First-principles data

compound, symmetry, method, result
SnMn3N antiperovskite, -, r²SCAN, plasma frequency 2.74 eV; rms Fermi velocity 3.65 ×10⁵ m/s; resistivity times mean free path 26.0 ×10⁻¹⁶ Ω m²
In3Sn3Se8, R-3m, r2SCAN+rVV10, plasma frequency 2.25 eV; rms Fermi velocity 3.30 ×10⁵ m/s; resistivity times mean free path 35.8 ×10⁻¹⁶ Ω m²; lowest plasma frequency 2.01 eV; highest plasma frequency 2.68 eV; resistivity times mean free path along best axis 26.8 ×10⁻¹⁶ Ω m²
FeYB2, "Pnma, no. 62", r²SCAN, plasma frequency 1.06 eV; rms Fermi velocity 1.41 ×10⁵ m/s; resistivity times mean free path 71.1 ×10⁻¹⁶ Ω m²; lowest plasma frequency 0.88 eV; highest plasma frequency 1.20 eV; resistivity times mean free path along best axis 52.9 ×10⁻¹⁶ Ω m²
ZnCu2Ti2, "Cmmm, no. 65", r²SCAN, plasma frequency 4.69 eV; rms Fermi velocity 4.31 ×10⁵ m/s; resistivity times mean free path 9.91 ×10⁻¹⁶ Ω m²; lowest plasma frequency 2.81 eV; highest plasma frequency 6.54 eV; resistivity times mean free path along best axis 5.45 ×10⁻¹⁶ Ω m²
ZnCo5, "P-62m, no. 189", r²SCAN, plasma frequency 6.17 eV; rms Fermi velocity 5.15 ×10⁵ m/s; resistivity times mean free path 9.23 ×10⁻¹⁶ Ω m²; lowest plasma frequency 6.02 eV; highest plasma frequency 6.24 eV; resistivity times mean free path along best axis 8.54 ×10⁻¹⁶ Ω m²
BiAg2Sc, "P4/mmm, no. 123", r²SCAN, plasma frequency 4.07 eV; rms Fermi velocity 6.86 ×10⁵ m/s; resistivity times mean free path 21.6 ×10⁻¹⁶ Ω m²; lowest plasma frequency 3.05 eV; highest plasma frequency 4.49 eV; resistivity times mean free path along best axis 18.4 ×10⁻¹⁶ Ω m²
La6Si2C, "P21/c, no. 14", r²SCAN, plasma frequency 1.13 eV; rms Fermi velocity 1.62 ×10⁵ m/s; resistivity times mean free path 68.0 ×10⁻¹⁶ Ω m²; lowest plasma frequency 1.02 eV; highest plasma frequency 1.20 eV; resistivity times mean free path along best axis 63.1 ×10⁻¹⁶ Ω m²
D023-Ga3Zr, -, r²SCAN, plasma frequency 4.91 eV; rms Fermi velocity 8.58 ×10⁵ m/s; resistivity times mean free path 18.8 ×10⁻¹⁶ Ω m²; lowest plasma frequency 3.68 eV; highest plasma frequency 5.43 eV; resistivity times mean free path along best axis 15.6 ×10⁻¹⁶ Ω m²
TaTi, "P21/m, no. 11", r²SCAN, plasma frequency 3.00 eV; rms Fermi velocity 2.41 ×10⁵ m/s; resistivity times mean free path 14.7 ×10⁻¹⁶ Ω m²; lowest plasma frequency 2.68 eV; highest plasma frequency 3.50 eV; resistivity times mean free path along best axis 11.8 ×10⁻¹⁶ Ω m²
SnCuCe, "P63mc, no. 186", r²SCAN, plasma frequency 0.58 eV; rms Fermi velocity 2.63 ×10⁵ m/s; resistivity times mean free path 443 ×10⁻¹⁶ Ω m²; lowest plasma frequency 0.39 eV; highest plasma frequency 0.65 eV; resistivity times mean free path along best axis 376 ×10⁻¹⁶ Ω m²
Hf2Se3, "P21/m, no. 11", r²SCAN, plasma frequency 0.70 eV; rms Fermi velocity 1.98 ×10⁵ m/s; resistivity times mean free path 218 ×10⁻¹⁶ Ω m²; lowest plasma frequency 0.53 eV; highest plasma frequency 0.84 eV; resistivity times mean free path along best axis 147 ×10⁻¹⁶ Ω m²
RhHo2Si3, "P63/mmc, no. 194", r²SCAN, plasma frequency 2.79 eV; rms Fermi velocity 4.83 ×10⁵ m/s; resistivity times mean free path 33.0 ×10⁻¹⁶ Ω m²; lowest plasma frequency 2.77 eV; highest plasma frequency 2.80 eV; resistivity times mean free path along best axis 30.0 ×10⁻¹⁶ Ω m²
Ru5MgY2Si2, "P4/mbm, no. 127", r²SCAN, plasma frequency 3.22 eV; rms Fermi velocity 2.75 ×10⁵ m/s; resistivity times mean free path 15.1 ×10⁻¹⁶ Ω m²; lowest plasma frequency 2.56 eV; highest plasma frequency 4.24 eV; resistivity times mean free path along best axis 9.65 ×10⁻¹⁶ Ω m²
CaAlSn, P63/mmc, r²SCAN, plasma frequency 1.82 eV; rms Fermi velocity 5.49 ×10⁵ m/s; resistivity times mean free path 85.4 ×10⁻¹⁶ Ω m²; lowest plasma frequency 1.44 eV; highest plasma frequency 1.98 eV; resistivity times mean free path along best axis 70.9 ×10⁻¹⁶ Ω m²
Ga4In3, "I4/mmm, no. 139", r²SCAN, plasma frequency 9.76 eV; rms Fermi velocity 14.1 ×10⁵ m/s; resistivity times mean free path 7.65 ×10⁻¹⁶ Ω m²; lowest plasma frequency 8.37 eV; highest plasma frequency 10.38 eV; resistivity times mean free path along best axis 6.84 ×10⁻¹⁶ Ω m²
Sc2Pt5Ga, Pbam, r²SCAN, plasma frequency 2.92 eV; rms Fermi velocity 3.10 ×10⁵ m/s; resistivity times mean free path 20.8 ×10⁻¹⁶ Ω m²; lowest plasma frequency 2.82 eV; highest plasma frequency 3.06 eV; resistivity times mean free path along best axis 20.5 ×10⁻¹⁶ Ω m²
NiLa2Ge2, "C2/m, no. 12", r²SCAN, plasma frequency 2.47 eV; rms Fermi velocity 2.80 ×10⁵ m/s; resistivity times mean free path 26.4 ×10⁻¹⁶ Ω m²; lowest plasma frequency 2.07 eV; highest plasma frequency 2.90 eV; resistivity times mean free path along best axis 21.5 ×10⁻¹⁶ Ω m²
Cu2Rh2La3Si4, "Immm, no. 71", r²SCAN, plasma frequency 3.25 eV; rms Fermi velocity 3.86 ×10⁵ m/s; resistivity times mean free path 19.0 ×10⁻¹⁶ Ω m²; lowest plasma frequency 3.15 eV; highest plasma frequency 3.35 eV; resistivity times mean free path along best axis 17.2 ×10⁻¹⁶ Ω m²
Pt2MnCr, "Pmmm, no. 47", r²SCAN, plasma frequency 3.95 eV; rms Fermi velocity 4.27 ×10⁵ m/s; resistivity times mean free path 15.3 ×10⁻¹⁶ Ω m²; lowest plasma frequency 3.66 eV; highest plasma frequency 4.15 eV; resistivity times mean free path along best axis 14.2 ×10⁻¹⁶ Ω m²
La4TiN5, I4, r²SCAN, plasma frequency 2.63 eV; rms Fermi velocity 4.49 ×10⁵ m/s; resistivity times mean free path 32.6 ×10⁻¹⁶ Ω m²; lowest plasma frequency 2.42 eV; highest plasma frequency 3.02 eV; resistivity times mean free path along best axis 24.4 ×10⁻¹⁶ Ω m²
PbMn3B4O12, "R32, no. 155", r2SCAN+U, plasma frequency 1.16 eV; rms Fermi velocity 1.80 ×10⁵ m/s; resistivity times mean free path 66.6 ×10⁻¹⁶ Ω m²; lowest plasma frequency 1.05 eV; highest plasma frequency 1.36 eV; resistivity times mean free path along best axis 47.9 ×10⁻¹⁶ Ω m²
In12GaBi3, P4/mmm, r²SCAN, plasma frequency 6.40 eV; rms Fermi velocity 9.65 ×10⁵ m/s; resistivity times mean free path 12.5 ×10⁻¹⁶ Ω m²; lowest plasma frequency 6.26 eV; highest plasma frequency 6.67 eV; resistivity times mean free path along best axis 12.5 ×10⁻¹⁶ Ω m²
HfVAl6, P4/mmm, r²SCAN, plasma frequency 2.76 eV; rms Fermi velocity 4.24 ×10⁵ m/s; resistivity times mean free path 29.4 ×10⁻¹⁶ Ω m²; lowest plasma frequency 2.19 eV; highest plasma frequency 3.01 eV; resistivity times mean free path along best axis 25.8 ×10⁻¹⁶ Ω m²
GeNbS3, "Pnma, no. 62", r2SCAN+rVV10, plasma frequency 2.00 eV; rms Fermi velocity 2.97 ×10⁵ m/s; resistivity times mean free path 39.0 ×10⁻¹⁶ Ω m²; lowest plasma frequency 0.66 eV; highest plasma frequency 3.27 eV; resistivity times mean free path along best axis 15.0 ×10⁻¹⁶ Ω m²